Calculated properties

When a free-standing (-101) film of 8 cation layers cut from monoclinic (P21/c) Hf0.5Zr0.5O2 (Hf and Zr in alternate planes, with 2 H2O taken up on each face per 35 Å² cell) is calculated with r2SCAN+rVV10 (remark: not checked against measurements), the cation interlayer relaxation Δd_1,2 vs. bulk (counted from the surface inward, top and bottom averaged) is -4.2 %, the cation interlayer relaxation Δd_2,3 vs. bulk (counted from the surface inward, top and bottom averaged) is 1.9 %, the cation interlayer relaxation Δd_3,4 vs. bulk (counted from the surface inward, top and bottom averaged) is 0.1 % and the cation interlayer relaxation Δd_4,5 vs. bulk (counted from the surface inward, top and bottom averaged) is -0.1 %.

We ran r2SCAN+rVV10 on an isolated slab with 6 metal-atom layers built from bulk P42/nmc ZrO2 in the (110) orientation (indexed on a 3.6 × 3.6 × 5.2 Å cell, with 1 H2O taken up on each face per 26 Å² cell) (remark: not checked against measurements; it may have no barrier to the lower form; sensitive to the arrangement of H; only metastable) and found that its cation interlayer relaxation Δd_1,2 vs. bulk (counted from the higher-E_vac surface) is 1.2 %, its cation interlayer relaxation Δd_2,3 vs. bulk (counted from the higher-E_vac surface) is 0.2 %, its cation interlayer relaxation Δd_3,4 vs. bulk (counted from the higher-E_vac surface) is 0.1 %, its cation interlayer relaxation Δd_4,5 vs. bulk (counted from the higher-E_vac surface) is 0.8 % and its cation interlayer relaxation Δd_5,6 vs. bulk (counted from the higher-E_vac surface) is -0.4 %.

When a freestanding (100)-oriented antipolar Pbca HfO2 thin film with a thickness of 6 cation layers (indexed on a 10.0 × 5.2 × 5.0 Å cell, with 1 H2O taken up on each face per 26 Å² cell) is calculated with r2SCAN+rVV10 (remark: not checked against measurements), the cation interlayer relaxation Δd_1,2 vs. bulk (counted from the surface inward, top and bottom averaged) is -0.4 %, the cation interlayer relaxation Δd_2,3 vs. bulk (counted from the surface inward, top and bottom averaged) is 0.1 % and the cation interlayer relaxation Δd_3,4 vs. bulk (counted from the surface inward, top and bottom averaged) is -0.1 %.

We ran r2SCAN+rVV10 on a (100)-cut slab of θ-Al2O3 (C2/m) with 6 cationic layers and vacuum on both sides (indexed on a 11.8 × 2.9 × 5.6 Å cell, 2×1 cell, with 5 H2O taken up on each face per 33 Å² cell) (remark: not checked against measurements; some molecules are loosely bound and turn easily; sensitive to the arrangement of H) and found that its cation interlayer relaxation Δd_1,2 vs. bulk (counted from the higher-E_vac surface) is 0.0 %, its cation interlayer relaxation Δd_2,3 vs. bulk (counted from the higher-E_vac surface) is 0.1 %, its cation interlayer relaxation Δd_3,4 vs. bulk (counted from the higher-E_vac surface) is 0.0 %, its cation interlayer relaxation Δd_4,5 vs. bulk (counted from the higher-E_vac surface) is 0.1 % and its cation interlayer relaxation Δd_5,6 vs. bulk (counted from the higher-E_vac surface) is 0.0 %.

When a free-standing (110) film of 9 cation layers cut from rock salt (Fm-3m) ZnO (bare) is calculated with r2SCAN+rVV10 (remark: this method missed its lab check), the cation interlayer relaxation Δd_1,2 vs. bulk (counted from the surface inward, top and bottom averaged) is -14.2 %, the cation interlayer relaxation Δd_2,3 vs. bulk (counted from the surface inward, top and bottom averaged) is 8.5 %, the cation interlayer relaxation Δd_3,4 vs. bulk (counted from the surface inward, top and bottom averaged) is -3.0 % and the cation interlayer relaxation Δd_4,5 vs. bulk (counted from the surface inward, top and bottom averaged) is 1.0 %.